Computed values

Crystal & Symmetry & Case & Theory & Result \\
\hline
HfTi3C2N2 & R-3m, No. 166 & neutral titanium vacancy (next to 3 C and 3 N), 32-atom supercell & r²SCAN & mean outward shift of the defect site's first shell of neighbours 0.091 Å; largest shift of a host atom 0.133 Å \\
LiMoOsAl & F-43m, No. 216 & substitutional indium impurity at the aluminum site, 1 out of 8 & HSE & density of states within about 0.4 eV of the Fermi level 0.097 states/eV per atom \\
Ru2O5 & C2/c, No. 15 & substitutional sulfur impurity at the oxygen site (site 2 of 3), 1 out of 20 & SevenNet-0 (machine-learned potential) & substitution energy 1.39 eV \\
Mg2Zn2Se3Te & Cm & (010) surface, 6.3 Å film & DFT-LDA & ionization potential 5.94 eV \\
perovskite bismuth indate & Pna2_1, No. 33 & (010) slab, 5.6 Å thick & r2SCAN+D3(BJ) & electron affinity 2.37 eV \\
CaAsP2 & P-1 & neutral P vacancy (3-fold site), 32-atom cell, from the pure elements & GGA-PBEsol & defect formation energy 1.69 eV \\
ZrSnS4 & P21/m & sheet, 2 layers & HSE06+D3 & ionization potential 7.24 eV \\
In2Al5Sb7 & Imm2, No. 44 & neutral aluminum vacancy (site 2 of 3), 28-atom supercell & r²SCAN & calculated widest gap near the Fermi level 0.629 eV; calculated gap between filled and empty levels 0.000 eV \\